First-principles data

r²SCAN+rVV10 predicts that the Cu_6 cluster on a 1T-PtSe2 monolayer (most stable isomer lying flat on the surface) has a shortest Cu-Cu internuclear distance in the cluster of 2.34 Å, a shortest interatomic distance to Se in the surface of 2.34 Å, a cluster charge by Bader (QTAIM) partitioning of 0.67 e, a total Hirshfeld spin moment of the cluster of 0.0 Bohr magnetons and an energy to detach the cluster from the support with its shape held frozen (positive if bound) of 4.51 eV. rev-vdW-DF2 predicts that Cl_Se in a puckered SnSe single layer without substrate (remark: the same atoms are lower as another defect; such values missed their lab check) has a charge-state transition level (-/2-) referenced to the VBM of 1.41 eV, a charge-state transition level (-/2-) under the CBM of -0.40 eV, a vacuum-aligned ε(-1/-2) of -3.13 eV, a charge-state transition level (+/-) referenced to the VBM of 0.85 eV, a charge-state transition level (+/-) under the CBM of 0.16 eV and a vacuum-aligned ε(+1/-1) of -3.68 eV. r²SCAN+rVV10 predicts that tetragonal (P42/nmc) ZrO2:Sr with Sr at a cation-site fraction of 3.12% and compensating V_O at an O-site fraction of 1.56% (coherent with the (111) plane of the polar phase at -1% biaxial strain, in its own most stable orientation, one SQS supercell (Zr31SrO63)) (remark: this method missed its lab check; functionals disagree widely) has a direction-averaged clamped-strain static permittivity of 64.3, an out-of-plane static permittivity at fixed strain, fourfold axis about 55° from the film normal of 95.2, a lowest eigenvalue of the clamped static dielectric tensor of 22.1, an intermediate principal value of the clamped static dielectric tensor of 46.9 and a largest principal static dielectric constant at fixed strain of 123.8. DFT (PBEsol) gives C migration by the interstitial mechanism in rutile SnO2 [P42/mnm] (path: the lowest for long-range travel along one line, charge +4) (remark: a rival form or path lies close; not checked against measurements) a lowest principal value of the elastic dipole difference, saddle point minus orientation-averaged ground state (positive = expansive) of -13.5 eV, an intermediate principal value of the saddle-point elastic dipole tensor relative to the orientation-averaged ground state (positive = expansive) of 2.9 eV and a max. principal value of the migration dipole tensor, transition state minus orientational average of the ground state (> 0 for expansion) of 9.7 eV. B2GP-PLYP-D3(BJ)//ωB97X-D3(BJ) gives the gas-phase dissociation Ru(NMe2)3 → Ru(NMe2)2 + NMe2 (remark: not checked against measurements) a D_0 of 3.18 eV. DD-RSH-CAM gives a Ge atom occupying a Mg lattice site (GeMg) in MgO (remark: a further charge may be stable) a highest stable defect charge state of 2 e and a lowest stable charge state of 0.00 e. rev-vdW-DF2 gives an ordered monolayer of the thiol C7H8S (R-SH → RS* + H*, R = benzyl, H* on a surface anion) on uncoated Cu2O(111) substrate (coverage 4.84 molecules nm⁻², 3 per surface cell) (remark: this kind of calculation missed its lab check; a non-stoichiometric surface may be more stable; the molecules pull a cation off the surface, and may etch it) a coating thickness t (highest atom of the surface before coating to highest atom of the monolayer, H ignored) of 6.8 Å. r²SCAN-D4/SMD//B3LYP-D4 predicts that the aqueous cleavage of the Si-O bond of Si(OH)3-OAl(OH)3⁻ (a cluster model of a silicate of Al) by water (3 additional explicit water molecules, pure water, associative mechanism) (remark: this method missed its lab check; the change with temperature is unreliable; the metal has fewer neighbors than in many solids, so may react far more easily than its film; the metal may hold too few waters; forms with a further bridge, which can be much lower, were left out) has a log10 of the Eyring rate constant per bond (s⁻¹) in pure water at 80 °C of -2.7 and a log10 of the Eyring rate constant per bond (s⁻¹) in pure water at 160 °C of -1.6. harmonic transition-state theory on RPBE//rev-vdW-DF2 gives the surface reaction SiICH2CHCH2_ads → SiCH2CHCH2_ads + I_ads on NiSi(111), Ni/Si termination (remark: the surface itself rearranges; the saddle has no imaginary mode on a rigid slab) a log10 of the forward rate constant in s⁻¹ at 200 °C of 11.7, a log10 of the forward rate constant in s⁻¹ at 300 °C of 11.9 and a log10 of the forward rate constant in s⁻¹ at 400 °C of 11.9. harmonic transition-state theory on r²SCAN+rVV10//rev-vdW-DF2 gives the elementary step SiCl3CH3* + * → CH3* + SiCl3* on Ru(0001) (remark: the same calculation in rev-vdW-DF2 missed its lab check on barriers; further bonds break past the saddle) a log10 of the forward rate constant in s⁻¹ at 200 °C of 7.9, a log10 of the forward rate constant in s⁻¹ at 300 °C of 8.6, a log10 of the forward rate constant in s⁻¹ at 400 °C of 9.1, a base-10 logarithm of the per-site reverse rate constant in s⁻¹ at 300 °C and unit coverages of -5.2 and a log10 of the reaction probability per incident gas molecule at 300 °C of -0.5. transition-state theory on HSE06-D3(BJ)//r²SCAN+rVV10 gives the reaction O-H* + Si(nPr)Cl3 → O-Si(nPr)Cl2* + HCl (Si(nPr)Cl3 = trichloro(propyl)silane) on methylated amorphous SiO2 as a model for SiOCH, with 2.8 Si–CH3 nm⁻² and 1.4 OH nm⁻² (cell footprint 1.45 nm², gas pressure set to 10 Pa) (remark: r2SCAN+rVV10 missed its lab check on sticking probabilities; one patch of a glass that a learned potential made; the slab may have a lower form) a log10 of the net rate per site in s⁻¹ at 150 °C, ignoring competing reactions of -7.2, a log10 of the net rate per site in s⁻¹ at 250 °C, ignoring competing reactions of -6.3, a log10 of the net rate per site in s⁻¹ at 350 °C, ignoring competing reactions of -5.6 and a log10 of the net rate per site in s⁻¹ at 450 °C, ignoring competing reactions of -5.2. HSE06 hybrid DFT predicts that silicon on the gallium site with added hydrogen near the interface of a-Al2O3 on a-InGaZnO4 (z = 2.1 Å into amorphous InGaZnO4, with z = 0 at interface 1) (remark: one site in one model; includes a wider rearrangement of the stack; not checked against measurements) has an E_B, positive when bound, relative to interstitial H 4.7 Å deep in amorphous InGaZnO4, E_F = E_VBM of amorphous InGaZnO4 of 0.25 eV, a H binding energy relative to interstitial H 4.7 Å into a-InGaZnO4, positive if bound, E_F at midgap of a-InGaZnO4 of 0.25 eV and a H dissociation energy to interstitial H 4.7 Å into a-InGaZnO4, E_F at the CBM of a-InGaZnO4 of 0.25 eV.